Simulation summary

We ran r2SCAN on IrAsP (space group P2_1, #4) and found that its average atomic basin volume of iridium from Bader analysis is 17.3 Å^3, its average atomic basin volume of arsenic from Bader analysis is 16.7 Å^3 and its average atomic basin volume of phosphorus from Bader analysis is 15.3 Å^3.
We ran r2SCAN+rVV10 on C11H12N2O9 (space group P-1, #2) and found that its average atomic basin volume of carbon from Bader analysis is 8.1 Å^3, its average atomic basin volume of hydrogen from Bader analysis is 5.2 Å^3, its average atomic basin volume of oxygen from Bader analysis is 15.0 Å^3 and its average atomic basin volume of nitrogen from Bader analysis is 6.9 Å^3.